formula; system; theory; remark; result
clean W(110); "reaction [C6H12BO2]* + MoCl5 → Cl* + [C6H12BO2]MoCl4* at a full inhibitor layer of pinacolborane (bound by HBpin → BC6H12O2* + ½ H2; 2.7 per nm²), lateral cell area 1.48 nm², under 10 Pa of gas"; transition-state theory on r²SCAN+rVV10; "not checked against measurements; each molecule is taken to wait as the bound ion; from a constrained structure, not a true saddle; other bonds change too; the adsorbed precursor is ionized, so this holds only at about one per cell; the top may be a constrained point on the way into the layer; the top may be too high; with estimated vibrations"; "log10 of the net rate per site in s⁻¹ at 250 °C, ignoring competing reactions -8.6; log10 of the net rate per site in s⁻¹ at 400 °C, ignoring competing reactions -4.1; log10 of the net rate per site in s⁻¹ at 550 °C, ignoring competing reactions -1.5"
a-Si₃N₄ with an areal density of 4.3 per nm² for NH₂ and 4.3 per nm² for NH; "reaction C8H18O3P* + H2O → OctPO3H2 + OH* at a full inhibitor layer of octylphosphonic acid (bound by OctPO3H2 + NH2* → PC8H18O3* + NH3; 4.3 per nm²), slab cell with a surface area of 1.16 nm²"; HSE06-D3(BJ)//r²SCAN+rVV10; "r2SCAN+rVV10 missed its lab check on layers' densities and losses; its edge-sharing tetrahedra may be unusually reactive; one patch of a glass that a learned potential made; the slab has a lower form"; "barrier height measured from the adsorbed state 1.25 eV; ETS relative to the separated reactants 1.12 eV; reaction energy with the products still adsorbed, referenced to the separated reactants 0.16 eV; overall reaction energy, separated reactants to separated products 2.05 eV; product desorption energy 1.89 eV"
bare TiN(100); "reaction Ru(chd)(CO)3 → Ru(chd)(CO)2* + CO* (Ru(chd)(CO)3 = tricarbonyl(1,3-cyclohexadiene)ruthenium) at a full inhibitor layer of ethanol (bound by EtOH → C2H5O* + ½ H2; 6.7 per nm²), less one molecule per cell,, 1.78 nm² cell, gas at 10 Pa"; transition-state theory on r²SCAN+rVV10; "not checked against measurements; an unconfirmed saddle; the product can fall back, so it assumes a further step that takes 1 s; with estimated vibrations"; "log10 of the net rate per site in s⁻¹ at 150 °C, ignoring competing reactions -22.2; log10 of the net rate per site in s⁻¹ at 250 °C, ignoring competing reactions -20.9; log10 of the net rate per site in s⁻¹ at 350 °C, ignoring competing reactions -20.0"
bare Ru(0001); "reaction [C8H20NSi]* + HfCp(NMe2)3 → NMe2* + [C8H20NSi]Hf(C5H5)(NMe2)2* (HfCp(NMe2)3 = (cyclopentadienyl)tris(dimethylamido)hafnium) at a full inhibitor layer of butyl(dimethylamino)dimethylsilane (bound by SiMe2(nBu)(NMe2) → SiC8H20N* + ½ H2; 1.9 per nm²), 1.57 nm² cell"; r²SCAN+rVV10; "not checked against measurements; from a constrained structure, not a true saddle"; "ETS relative to the separated reactants 2.14 eV; barrier height measured from the adsorbed state 2.92 eV"
amorphous SiO2 with 4.1 OH per nm²; "reaction O-H* + Cu(dmap)2 → O-Cu(dmap)* + Hdmap (Cu(dmap)2 = bis(1-dimethylamino-2-propoxo)copper) at a full inhibitor layer of (dimethylamino)trimethylsilane (bound by SiMe3(NMe2) + H* → SiC3H9* + C2H7N; 2.8 per nm²), 1.45 nm² cell"; HSE06-D3(BJ)//r²SCAN+rVV10; "not checked against measurements; one patch of a glass that a learned potential made; the slab has a lower form"; "ETS relative to the separated reactants 1.20 eV; reaction energy with the products still adsorbed, referenced to the separated reactants 0.95 eV; overall reaction energy, separated reactants to separated products 1.49 eV"
clean Cu(111); "reaction [C4H9S]* + Ru(acac)2(CO)2 → acac* + [C4H9S]Ru(acac)(CO)2 (Ru(acac)2(CO)2 = bis(acetylacetonato)dicarbonylruthenium) at a full inhibitor layer of butanethiol (bound by BuSH → C4H9S* + ½ H2; 6.1 per nm²), less one molecule per cell,, lateral cell area 1.48 nm², under 10 Pa of gas"; transition-state theory on optB88-vdW//r²SCAN+rVV10; "not checked against measurements; a lower path may exist; a surface atom is drawn up, over an unknown barrier; an inhibitor lifts off the surface, over an unknown barrier; from a constrained structure, not a true saddle; the final products' energy is unknown; with estimated vibrations"; "log10 of the net rate per site in s⁻¹ at 150 °C, ignoring competing reactions -37.9; log10 of the net rate per site in s⁻¹ at 250 °C, ignoring competing reactions -31.1; log10 of the net rate per site in s⁻¹ at 350 °C, ignoring competing reactions -26.4"
a-Al₂O₃ with a surface OH coverage of 7.2 per nm²; "MoCl5 adsorbed on a full inhibitor layer of trimethoxy(phenyl)silane (bound by SiPh(OMe)3 + H* → SiC8H11O2* + CH4O; 1.8 per nm²), less one molecule per cell,, slab cell with a surface area of 1.11 nm²"; transition-state theory on HSE06-D3(BJ)//r²SCAN+rVV10; "not checked against measurements; one patch of a glass that a learned potential made; the slab has a lower form; with estimated vibrations"; "molecular desorption activation energy from the local Arrhenius slope at 400 °C 1.78 eV; log10(k_des/s⁻¹) for molecular desorption at 250 °C 1.0; log10(k_des/s⁻¹) for molecular desorption at 400 °C 4.9; log10(k_des/s⁻¹) for molecular desorption at 550 °C 7.3"
Si(100)-(2×1), with one H on each dimer atom; reaction Si-H* + MoO2(acac)2 → Si-(MoO2(acac)2·H)* (MoO2(acac)2 = bis(acetylacetonato)dioxomolybdenum), 2.36 nm² cell; r²SCAN+rVV10; "this method missed its lab check on barriers; a spin crossing wasn't calculated; the path was followed in a higher electronic state"; "barrier height measured from the adsorbed state 1.03 eV; ETS relative to the separated reactants 0.24 eV"